Computed values

Task: estimate the HSE06 hybrid DFT result for Cs2NiAs2 in Cmcm.
Answer: theoretical band gap 1.53 eV